First-principles data

Ag2CdGeO4 (I-42m) / DFT-HSE06 / calculated band gap: 1.29 eV
HfTi4N5 (P63/mmc) / DFT-r2SCAN / calculated band gap: 0.00 eV
triclinic Ag8IIn8S7SbTe7 (P1) / HSEsol / calculated band gap: 0.95 eV
monoclinic AgCu2KNa2P2 (C2/m) / DD-r2SCANH with spin-orbit coupling / calculated band gap: 1.19 eV
KGaHf2O6 (Cmcm) / DFT-HSE06 / calculated band gap: 5.61 eV
hexagonal AgBe4O7Sb (P63mc) / DFT-HSE06 / calculated band gap: 4.26 eV
orthorhombic AlKTe2 (Fdd2) / DFT-HSE06 / calculated band gap: 3.04 eV
orthorhombic O3Rb2Sn (Cmcm) / DFT-HSE06 / calculated band gap: 3.94 eV
triclinic Al2CuO12Si4 (P-1) / r2SCAN+U+rVV10 / calculated band gap: 2.18 eV
BeSiAs2 (Pca21) / r2SCAN+rVV10 / calculated band gap: 1.30 eV
orthorhombic NaRb2Se4V (Fddd) / DFT-HSE06 / calculated band gap: 2.21 eV
orthorhombic MgP2Si (Pna21) / DFT-HSE06 / calculated band gap: 2.54 eV [observed: MgP2Si (chalcopyrite, I-42d): band gap 2.03 eV]